First-principles data

compound & case & theory & polar emission angle of AlF$_2$ on clearing the surface [deg] & lateral kinetic energy of AlF$_2$ as it clears the surface [eV] & internal kinetic energy of AlF$_2$ at the moment of escape [eV] & slab KE as the AlF$_2$ fragment clears the surface [eV] & displacement of the most displaced slab atom as the departing AlF$_2$ clears the surface [Å] \\
\hline
fluorinated α-Al2O3(0001), with 15.3 bridging F per nm², then modified (O replaced by 2 F: 0.7 per nm²) & recoil ejection of AlF from the surface, one run with AlF recoiling as a unit at an initial 17.78 eV along the outward normal, bound to the surface by 3 Al–F bonds, its Al starting 1.63 Å below the uppermost atom, 1.37 nm² supercell at 0 K & r²SCAN molecular dynamics & 9 & 0.04 & 3.61 & 1.55 & 0.71 \\